DFT results

Formula	Symmetry	Method	Resistivity times mean free path along worst axis [×10⁻¹⁶ Ω m²]
tetragonal CrAuAl2 intermetallic	P4/mmm	r²SCAN	23.7
orthorhombic Na2Ag2Br5 (sodium silver bromide)	Ima2	r2SCAN+rVV10	53.8
orthorhombic Ta3WB4 (tantalum tungsten boride)	Amm2	r²SCAN	15.1
hexagonal HfZr6Bi2 intermetallic	P-62m	r²SCAN	60.9
rhombohedral ordered Mg0.25Zn0.75	R-3m	r²SCAN	14.4
tetragonal HfPt4Cu3 intermetallic	I4/mmm	r²SCAN	22.3
orthorhombic Ba5Mg intermetallic	Cmmm	r²SCAN	81.3
orthorhombic Pd5In2Ga intermetallic	Pbam	r²SCAN	20.0